| compound | symmetry | case | theory | remark | ∫(ρ↑ − ρ↓) dV over the atom's Voronoi cell [electrons] | p contribution to the site's PAW-sphere spin magnetisation [electrons] | d-orbital spin population in the atom's PAW sphere [electrons] |
|---|---|---|---|---|---|---|---|
| diamond cubic silicon | Fd-3m | Zn–Al complex (Zn_{Si}–Al_{Si}), charge 0, spin 1/2, about Cs symmetry, nucleus: Si with 4 Si at 2.35 to 2.36 Å, 2.35 Å from the atom with the most spin, mean of 2 alike | HSE06 hybrid DFT | the cell is far too small for this state | 0.027 | 0.011 | 0.002 |